Calculated properties

Within mBEEF, a neutral H interstitial in CaLa6Te8 in I4/mmm (30-atom cell, from the pure elements) (remark: doubtful: it includes the strain energy of another functional's geometry) is found to have a formation energy of 0.0 eV. Neutral H at an interstitial site in Sc4AuSe3 in No. 13 (cell size N_atoms = 32) was studied in r2SCAN meta-GGA, where its largest shift of a host atom equals 0.142 Å. Within PET-OMat-S (machine-learned potential), a neutral Y-on-Mg antisite defect (next to 4 Mg and 4 Y) in Mg2YAg in No. 216 (32-atom cell, μi = μi(pure element)) is found to have a formation energy of 1.0 eV. Within r2SCAN meta-GGA, a Cu-for-Co substitution (next to 8 Co and 4 Ir) in Ir3Co5 in No. 139 (substituted fraction x = 1/20) (remark: doubtful: two programs disagree under PBEsol) is found to have a net spin moment of the cell of 47.25 μB.